First-principles data

Compound & Symmetry & System & Functional & Remark & Mean electron mass [electron masses] \\
\hline
ZnSnO₂ & P4mm, no. 99 & - & LDA & - & 0.47 \\
InGa3Al2N6 & R3 & +3% biaxial strain in the (0001) plane, other dimensions held & LDA & - & 0.17 \\
CaPbZr₂O₆ & I4̄2m, no. 121 & cell parameters taken from SrPbZr₂O₆ & PBEsol & doubtful & 0.50 \\
KLaSn₂O₆ & P4/mmm, no. 123 & biaxially strained by -1% in the (110) plane & PBE & - & 0.21 \\
Zn₂SnGeO₆ & R3, no. 146 & - & revPBE & - & 0.20 \\
SnO & - & nanosheet, -1.5% uniaxial strain along the shortest lattice vector & LDA (VWN) & - & 0.92 \\
BaB₂ZrO₆ & R3̄, no. 148 & under biaxial strain of -3% in the (0001) plane, other dimensions fixed & PBEsol & doubtful & 1.96 \\
Pb2ZrSnO6 & P4/mmm & - & TPSS & - & 0.28 \\
Cu₂InAlO₄ & P3̄m1, no. 164 & - & WC & - & 0.48 \\
YSi₂NbO₈ & I4̄, no. 82 & under biaxial strain of +1.5% in the (100) plane, other dimensions fixed & PBEsol & doubtful: the k-points may have missed a band edge, or a crossing of bands & 5.36 \\
Ge4SSe7 & C2 & - & LDA & - & 0.43 \\
InS & - & sheet, +3.2% uniaxial strain in its plane, at right angles to a shortest lattice vector & LDA & - & 0.22 \\